- MgAs2P2 (P21/c): SCAN+rVV10 (remark: doubtful: it includes the strain energy of another functional's geometry) mixing energy relative to MgP4 and MgAs4 in the P21/c structure 41.01 meV atom⁻¹